NiCu2In [F-43m], on the lattice of NiCu2Al | DFT (LDA) | magnetic moment per atom: 0.00 Bohr magnetons per atom